Calculated properties

DFT-PBEsol gives CsCuF3 in P4/mbm a magnetization M of 0.0 μB per atom.

DFT (LDA) gives Ti4Mo3(010) surface in Cm (d_slab = 7.9 Å) a vacuum work function of 3.1 eV.